Formula & Space group & Functional & Remark & Energy of mixing from La2CuZnSi2 and La2CuLiSi2 in the P-6m2 structure [meV/atom] \\
\hline
La$_4$Cu$_2$LiZnSi$_4$ & Imm2, #44 & BEEF-vdW & doubtful: the cell and its end members may not have kept one structure & -1.573 \\